| formula | case | theory | remark | adsorption energy, negative when adsorption is favourable [eV] |
|---|---|---|---|---|
| atomic S adsorbed on α-cristobalite SiO2(101) with 2.4 OSiMe3 and 2.4 OH per nm² | adsorbate density 0.61 nm^-2 | HSE06-D3//r²SCAN+rVV10 | not checked against measurements; distant slab atoms move, so it may depend on the cell's size; one of several forms of this termination; at best metastable, as a reacted form is lower in r2SCAN+rVV10 | -0.72 |